Calculated properties

We ran r2SCAN on GaPd5 [#12] and found that its states at the Fermi level per eV per atom of its element (Pd 4d) is 0.64, its states at the Fermi level per eV per atom of its element (Ga 4s) is 0.095 and its states at the Fermi level per eV per atom of its element (Ga 4p) is 0.18. We ran r2SCAN on Pd3Sn2Sr [#191] (remark: metallic, and in good metals electrons carry most of the heat) and found that its bulk over shear modulus is 2.43, its longitudinal sound speed is 4.19 km/s, its transverse sound speed is 2.16 km/s, its mean sound speed is 2.42 km/s, its Debye temperature is 259 K and its minimum lattice thermal conductivity is 0.61 W/(m K). When Er2Mo2C3 [C2/m] is calculated with r2SCAN, the elastic constant (C46) is 10.7 GPa. When B4CoY [#139] is calculated with r2SCAN, the plasma frequency is 1.72 eV, the rms Fermi velocity is 2.27 ×10⁵ m/s, the resistivity times mean free path is 40.3 ×10⁻¹⁶ Ω m², the lowest plasma frequency is 1.68 eV, the highest plasma frequency is 1.81 eV and the resistivity times mean free path along best axis is 32.7 ×10⁻¹⁶ Ω m².